Calculated properties

With HSE06, we obtain for intermetallic Hf2ZrRh6Ga3 [Immm, orthorhombic] an enthalpy of formation of -1.1 eV atom⁻¹. With PET-OMAD-S (machine-learned potential), we obtain for WMo2Si6 [C222] (remark: without LO-TO splitting) a highest optical phonon frequency at Γ of 409 1/cm. Calculations on the strontium magnesium hydride SrMg2H6 [P-31m, trigonal] with LDA (remark: doubtful) yield a hole conductivity effective mass (directional harmonic mean) of 0.816 m_0. With PBEsol+DMFT, we obtain for VTa3 [P4/mmm] a largest long-lived d-shell local moment in the paramagnetic state of 0.666 Bohr magnetons, a max. instantaneous d moment of 1.984 Bohr magnetons and a quasiparticle mass enhancement factor m*/mb of 1.272.